Q: What does DFT-LDA give for Cu2SnGeO6 [Pmm2]?
A: The density of states within about 0.4 eV of the Fermi level is 0.396 states/eV per atom.

Q: What does vdW-DF2 give for Co4Ni(100) surface [C2/m, No. 12] (3.5 Å film)?
A: The work function is 4.51 eV.

Task: estimate the SOGGA result for Ti4Ag3AuZn8 [I4/mmm].
Answer: density of states within about 0.4 eV of the Fermi level 0.914 states/eV per atom

Task: estimate the r2SCAN meta-GGA result for a (100)-oriented slab of CaPdNiP2 (about 8 Å thick).
Answer: density of states within about 0.2 eV of the Fermi level 0.403 states/eV per atom

Q: What does r2SCAN meta-GGA give for a substitutional Au impurity at the Pt site (Au_Pt) in Cu3Au-type PtNi3 (1 in 8) (remark: doubtful: the cells may be in different spin or electronic states, so their differences needn't come from the stated change)?
A: The substitution energy is 0.66 eV.

Task: estimate the SCAN+rVV10 result for MgSn4Te5(11-20) surface [R-3m, No. 166] (8.8 Å film) (remark: doubtful: it includes the strain energy of another functional's geometry).
Answer: surface energy 0.31 J/m²

Q: What does GGA-PBEsol give for MnB4 [Pnnm, No. 58]?
A: The lattice constant a is 4.566 Å, the lattice constant b is 5.333 Å, the lattice constant c is 2.918 Å, the density is 4.589 g/cm³, the mean distance to the nearest neighbour is 1.769 Å and the shortest distance between two atoms is 1.710 Å.
When MnB4 (monoclinic) is measured, the density is 4.45 g/cm³ (theoretical density).

Task: estimate the optB88-vdW result for BaTa2Se5S [Cm, No. 8].
Answer: hole mass (harmonic mean over directions) 0.407 m_e

Q: What does v2-sregTM give for SrAu2Al2(100) surface [I4/mmm, No. 139] (4.3 Å film)?
A: The work function is 3.63 eV.

Q: What does GGA-PBEsol give for the neutral B vacancy (V_B) in CaYPd8B2 [P-31m, No. 162] (36-atom cell, from the pure elements)?
A: The formation energy is 1.20 eV.

Q: What does HSE06 hybrid DFT give for MgZrPtPd(110) surface [F-43m, No. 216] (9.2 Å film) (remark: doubtful: it includes the strain energy of another functional's geometry)?
A: The surface energy is 1.40 J/m².

Task: estimate the TM result for the (100) surface of BaCaCdAs2 [Cmc21] (8.8 Å film).
Answer: electron affinity 2.97 eV